First-principles data

r2SCAN ΔSCF predicts that the vacancy–Si complex (V_{Ga}–Si_{Ga}) in GaP (charge -2, atom: P with 1 Si at 2.22 Å and 2 Ga at 2.36 Å, 2.2 Å from the defect) (remark: such values missed their lab check, which had only other elements; one k-point can split like atoms by about 0.3 eV) has an E_B(P 2p) − E_B(P 2p, perfect crystal) of -0.88 eV, an initial-state contribution to the P 2p core-level shift relative to the perfect crystal of -0.94 eV and a ΔE_B(P 2p) due to final-state effects (vs. the pristine host) of 0.06 eV.